With PBE0, we obtain for the N_O–Ti_Hf pair in monoclinic hafnia (remark: the host may rearrange around N_O(+3)) a binding energy of the complex for (N_O-Ti_Hf)[3+] from N_O[3+] + Ti_Hf[0] (energy cost of separating the pair) of 1.24 eV.